Crystal	System	Method	Cl restoring force (t = 10.2 fs) [eV/Å]	Cl restoring force (t = 22.09 fs) [eV/Å]	Cl restoring force (t = 35.26 fs) [eV/Å]	Cl restoring force (t = 57.26 fs) [eV/Å]	Cl restoring force (t = 118.86 fs) [eV/Å]	Cl restoring force (t = 190.52 fs) [eV/Å]
hydrogen-terminated silicon (100)-(2×1) with singly capped dimer atoms, modified by adding 2.5 × 10¹⁴ cm⁻² of HCl	recoil ejection of Cl from the surface, 1.18 nm² slab at 0 K, outermost Cl with 1 bond to substrate Si, launched at 4.792 eV along the outward normal, single run	r²SCAN molecular dynamics	1.92	2.48	2.61	2.69	1.75	2.09